Simulation summary

| compound | symmetry | theory | result |
|---|---|---|---|
| La3Si2 | P4/mbm | r2SCAN | plasma frequency 2.04 eV; rms Fermi velocity 2.41 ×10⁵ m/s; resistivity times mean free path 31.0 ×10⁻¹⁶ Ω m²; lowest plasma frequency 2.04 eV; highest plasma frequency 2.06 eV; resistivity times mean free path along best axis 31.0 ×10⁻¹⁶ Ω m² |
| Ca$_{4}$Ag$_{3}$F$_{12}$ (calcium silver fluoride) | #204 | r2SCAN | plasma frequency 0.22 eV; rms Fermi velocity 0.15 ×10⁵ m/s; resistivity times mean free path 169 ×10⁻¹⁶ Ω m²; spin polarisation of current -100 % |
| La3RhAg2 | Cmmm | r2SCAN | plasma frequency 3.43 eV; rms Fermi velocity 3.66 ×10⁵ m/s; resistivity times mean free path 16.4 ×10⁻¹⁶ Ω m²; lowest plasma frequency 3.14 eV; highest plasma frequency 3.92 eV; resistivity times mean free path along best axis 12.6 ×10⁻¹⁶ Ω m² |
| La$_{3}$GeSb | #63 | r2SCAN+rVV10 | plasma frequency 2.32 eV; rms Fermi velocity 3.08 ×10⁵ m/s; resistivity times mean free path 30.6 ×10⁻¹⁶ Ω m²; lowest plasma frequency 1.94 eV; highest plasma frequency 2.71 eV; resistivity times mean free path along best axis 23.4 ×10⁻¹⁶ Ω m² |
| Ba2Pt6ZnAs | C2/m | r2SCAN | plasma frequency 3.05 eV; rms Fermi velocity 4.55 ×10⁵ m/s; resistivity times mean free path 27.1 ×10⁻¹⁶ Ω m²; lowest plasma frequency 1.85 eV; highest plasma frequency 3.59 eV; resistivity times mean free path along best axis 20.8 ×10⁻¹⁶ Ω m² |
| AgZn3Ga3 | P63/m | r2SCAN | plasma frequency 7.92 eV; rms Fermi velocity 11.3 ×10⁵ m/s; resistivity times mean free path 9.36 ×10⁻¹⁶ Ω m²; lowest plasma frequency 7.09 eV; highest plasma frequency 9.38 eV; resistivity times mean free path along best axis 6.84 ×10⁻¹⁶ Ω m² |
| intermetallic Y$_{3}$MgRh$_{2}$ | #72 | r2SCAN | plasma frequency 2.66 eV; rms Fermi velocity 3.90 ×10⁵ m/s; resistivity times mean free path 28.5 ×10⁻¹⁶ Ω m²; lowest plasma frequency 2.33 eV; highest plasma frequency 3.12 eV; resistivity times mean free path along best axis 21.5 ×10⁻¹⁶ Ω m² |
| intermetallic HfIrIn | #189 | r2SCAN | plasma frequency 1.64 eV; rms Fermi velocity 2.47 ×10⁵ m/s; resistivity times mean free path 48.8 ×10⁻¹⁶ Ω m²; lowest plasma frequency 1.48 eV; highest plasma frequency 1.72 eV; resistivity times mean free path along best axis 48.5 ×10⁻¹⁶ Ω m² |
| intermetallic NiCuAl | #62 | r2SCAN | plasma frequency 5.73 eV; rms Fermi velocity 6.92 ×10⁵ m/s; resistivity times mean free path 10.8 ×10⁻¹⁶ Ω m²; lowest plasma frequency 4.58 eV; highest plasma frequency 7.23 eV; resistivity times mean free path along best axis 7.39 ×10⁻¹⁶ Ω m² |
| intermetallic ScPt$_{4}$ZnGa$_{2}$ | #123 | r2SCAN | plasma frequency 6.04 eV; rms Fermi velocity 8.94 ×10⁵ m/s; resistivity times mean free path 12.2 ×10⁻¹⁶ Ω m²; lowest plasma frequency 2.16 eV; highest plasma frequency 7.24 eV; resistivity times mean free path along best axis 8.59 ×10⁻¹⁶ Ω m² |
| intermetallic Hf$_{3}$RuIr$_{2}$ | #65 | r2SCAN | plasma frequency 5.32 eV; rms Fermi velocity 5.65 ×10⁵ m/s; resistivity times mean free path 10.4 ×10⁻¹⁶ Ω m²; lowest plasma frequency 4.01 eV; highest plasma frequency 5.89 eV; resistivity times mean free path along best axis 8.61 ×10⁻¹⁶ Ω m² |
| intermetallic Y$_{5}$PtIn$_{4}$ | #123 | r2SCAN | plasma frequency 3.83 eV; rms Fermi velocity 5.15 ×10⁵ m/s; resistivity times mean free path 18.8 ×10⁻¹⁶ Ω m²; lowest plasma frequency 3.04 eV; highest plasma frequency 4.17 eV; resistivity times mean free path along best axis 16.3 ×10⁻¹⁶ Ω m² |
| Mg7Ag2 | P-3m1 | r2SCAN | plasma frequency 6.23 eV; rms Fermi velocity 10.0 ×10⁵ m/s; resistivity times mean free path 13.8 ×10⁻¹⁶ Ω m²; lowest plasma frequency 5.55 eV; highest plasma frequency 6.55 eV; resistivity times mean free path along best axis 12.8 ×10⁻¹⁶ Ω m² |
| intermetallic Ag$_{5}$Au$_{6}$Ga | #71 | r2SCAN | plasma frequency 7.47 eV; rms Fermi velocity 11.6 ×10⁵ m/s; resistivity times mean free path 10.5 ×10⁻¹⁶ Ω m²; lowest plasma frequency 7.13 eV; highest plasma frequency 7.65 eV; resistivity times mean free path along best axis 9.86 ×10⁻¹⁶ Ω m² |
| Ca5C4S | Cm | r2SCAN | plasma frequency 1.60 eV; rms Fermi velocity 2.46 ×10⁵ m/s; resistivity times mean free path 50.8 ×10⁻¹⁶ Ω m²; lowest plasma frequency 0.86 eV; highest plasma frequency 1.87 eV; resistivity times mean free path along best axis 36.5 ×10⁻¹⁶ Ω m² |
| intermetallic GdUIr$_{2}$ | #11 | r2SCAN | plasma frequency 3.40 eV; rms Fermi velocity 3.79 ×10⁵ m/s; resistivity times mean free path 19.3 ×10⁻¹⁶ Ω m²; lowest plasma frequency 3.23 eV; highest plasma frequency 3.54 eV; resistivity times mean free path along best axis 18.4 ×10⁻¹⁶ Ω m² |
| Ba$_{6}$AuP$_{2}$N | #14 | r2SCAN+rVV10 | plasma frequency 0.69 eV; rms Fermi velocity 2.03 ×10⁵ m/s; resistivity times mean free path 218 ×10⁻¹⁶ Ω m²; lowest plasma frequency 0.38 eV; highest plasma frequency 1.01 eV; resistivity times mean free path along best axis 109 ×10⁻¹⁶ Ω m² |
| intermetallic Ba$_{8}$RhPt$_{2}$Ag | #10 | r2SCAN | plasma frequency 1.58 eV; rms Fermi velocity 3.53 ×10⁵ m/s; resistivity times mean free path 73.4 ×10⁻¹⁶ Ω m²; lowest plasma frequency 1.37 eV; highest plasma frequency 1.77 eV; resistivity times mean free path along best axis 59.1 ×10⁻¹⁶ Ω m² |
| ZrPtSi$_{3}$ (zirconium platinum silicide) | #10 | r2SCAN | plasma frequency 3.20 eV; rms Fermi velocity 5.08 ×10⁵ m/s; resistivity times mean free path 26.9 ×10⁻¹⁶ Ω m²; lowest plasma frequency 2.28 eV; highest plasma frequency 3.69 eV; resistivity times mean free path along best axis 20.6 ×10⁻¹⁶ Ω m² |
| intermetallic Mg$_{3}$Hf$_{2}$Ni$_{2}$ | #65 | r2SCAN | plasma frequency 4.06 eV; rms Fermi velocity 5.44 ×10⁵ m/s; resistivity times mean free path 17.3 ×10⁻¹⁶ Ω m²; lowest plasma frequency 2.77 eV; highest plasma frequency 4.63 eV; resistivity times mean free path along best axis 13.5 ×10⁻¹⁶ Ω m² |
| Na$_{2}$Sc$_{2}$Bi$_{2}$O (sodium scandium bismuth oxide) | #139 | r2SCAN | plasma frequency 0.85 eV; rms Fermi velocity 3.71 ×10⁵ m/s; resistivity times mean free path 275 ×10⁻¹⁶ Ω m²; lowest plasma frequency 0.64 eV; highest plasma frequency 0.94 eV; resistivity times mean free path along best axis 231 ×10⁻¹⁶ Ω m² |
| intermetallic Y$_{3}$Cu$_{6}$Ga$_{5}$ | #71 | r2SCAN | plasma frequency 4.10 eV; rms Fermi velocity 4.77 ×10⁵ m/s; resistivity times mean free path 15.6 ×10⁻¹⁶ Ω m²; lowest plasma frequency 3.57 eV; highest plasma frequency 4.46 eV; resistivity times mean free path along best axis 14.1 ×10⁻¹⁶ Ω m² |
| PdPtSe4 | C2/m | r2SCAN+rVV10 | plasma frequency 3.01 eV; rms Fermi velocity 4.65 ×10⁵ m/s; resistivity times mean free path 27.1 ×10⁻¹⁶ Ω m²; lowest plasma frequency 2.73 eV; highest plasma frequency 3.24 eV; resistivity times mean free path along best axis 24.0 ×10⁻¹⁶ Ω m² |
| intermetallic FeCo$_{3}$ | #74 | r2SCAN | plasma frequency 6.87 eV; rms Fermi velocity 5.61 ×10⁵ m/s; resistivity times mean free path 7.56 ×10⁻¹⁶ Ω m²; lowest plasma frequency 6.33 eV; highest plasma frequency 7.14 eV; resistivity times mean free path along best axis 6.34 ×10⁻¹⁶ Ω m² |
| intermetallic PdInBi | #216 | r2SCAN | plasma frequency 6.07 eV; rms Fermi velocity 9.84 ×10⁵ m/s; resistivity times mean free path 13.4 ×10⁻¹⁶ Ω m² |
| Sc4RhAgGa2 | R-3m | r2SCAN | plasma frequency 4.02 eV; rms Fermi velocity 4.58 ×10⁵ m/s; resistivity times mean free path 14.8 ×10⁻¹⁶ Ω m²; lowest plasma frequency 3.73 eV; highest plasma frequency 4.16 eV; resistivity times mean free path along best axis 13.8 ×10⁻¹⁶ Ω m² |
| Ba4Zn | I4/mmm | r2SCAN | plasma frequency 1.70 eV; rms Fermi velocity 2.44 ×10⁵ m/s; resistivity times mean free path 45.4 ×10⁻¹⁶ Ω m²; lowest plasma frequency 1.30 eV; highest plasma frequency 1.87 eV; resistivity times mean free path along best axis 38.9 ×10⁻¹⁶ Ω m² |
| Ti$_{3}$Te (titanium telluride) | #221 | r2SCAN | plasma frequency 2.91 eV; rms Fermi velocity 2.56 ×10⁵ m/s; resistivity times mean free path 15.9 ×10⁻¹⁶ Ω m² |
| intermetallic La$_{6}$CoPd$_{3}$ | #14 | r2SCAN | plasma frequency 1.60 eV; rms Fermi velocity 1.76 ×10⁵ m/s; resistivity times mean free path 36.8 ×10⁻¹⁶ Ω m²; lowest plasma frequency 1.55 eV; highest plasma frequency 1.64 eV; resistivity times mean free path along best axis 35.5 ×10⁻¹⁶ Ω m² |
| Sr$_{2}$Ni$_{4}$Ga$_{3}$Si (strontium nickel gallium silicide) | #115 | r2SCAN | plasma frequency 4.11 eV; rms Fermi velocity 4.36 ×10⁵ m/s; resistivity times mean free path 13.4 ×10⁻¹⁶ Ω m²; lowest plasma frequency 2.73 eV; highest plasma frequency 4.65 eV; resistivity times mean free path along best axis 10.5 ×10⁻¹⁶ Ω m² |
| intermetallic HfZr$_{2}$ | #189 | r2SCAN | plasma frequency 3.67 eV; rms Fermi velocity 4.15 ×10⁵ m/s; resistivity times mean free path 16.2 ×10⁻¹⁶ Ω m²; lowest plasma frequency 3.60 eV; highest plasma frequency 3.79 eV; resistivity times mean free path along best axis 13.4 ×10⁻¹⁶ Ω m² |
| intermetallic Zr$_{2}$Ir$_{3}$In$_{2}$ | #166 | r2SCAN | plasma frequency 3.69 eV; rms Fermi velocity 6.02 ×10⁵ m/s; resistivity times mean free path 22.5 ×10⁻¹⁶ Ω m²; lowest plasma frequency 3.46 eV; highest plasma frequency 4.12 eV; resistivity times mean free path along best axis 18.4 ×10⁻¹⁶ Ω m² |